{"compound": "the gas-phase reaction SiHBr3 → SiHBr2 + Br", "method": "PBE0-D3(BJ)", "Si-Br bond distance to the departing ligand in the reactant complex [Å]": 2.196, "summed Wiberg-Mayer bond order to the departing ligand": 0.95, "compliance-based force constant of the bond that breaks [N/m]": 239, "total Bader charge of the departing ligand in the reactant complex [e]": -0.68, "vertical bond dissociation energy, electronic energy only [kJ/mol]": 387}
{"compound": "the gas-phase reaction SiBr(OMe)3 → Si(OMe)3 + Br", "method": "PBE0-D3(BJ)", "Si-Br bond distance to the departing ligand in the reactant complex [Å]": 2.230, "summed Wiberg-Mayer bond order to the departing ligand": 0.84, "compliance-based force constant of the bond that breaks [N/m]": 208, "total Bader charge of the departing ligand in the reactant complex [e]": -0.73, "vertical bond dissociation energy, electronic energy only [kJ/mol]": 443}